Simulation summary

niobium phosphide (NbP) (space group No. 109), (001) surface plane by r²SCAN → surface energy per unit area 2.4 J/m²
Ti₂Ge₃(110) surface (space group No. 64) by r²SCAN → surface energy per unit area 1.3 J/m²
AuInTe₂(001) surface (space group No. 121) by r²SCAN+rVV10 → surface energy per unit area 0.2 J/m²
Co₂Ni₁₃(112) surface (space group No. 2) by r²SCAN → surface energy per unit area 2.2 J/m²
HfNbC(012) surface (space group No. 31) by r²SCAN → surface energy per unit area 2.5 J/m²
Y₅Pt₂(111) surface (space group No. 15) by r²SCAN → surface energy per unit area 1.1 J/m²
Ti₃RhN(130) surface (space group No. 63) by r²SCAN → surface energy per unit area 2.1 J/m²
Ta3Sn (space group Pm-3n), (110) surface by r²SCAN+rVV10 → surface energy per unit area 2.5 J/m²